tetragonal YB₂C₂ (101) surface (I4/mcm), 6.4 Å thick by r2SCAN => E_surf 1.81 J/m^2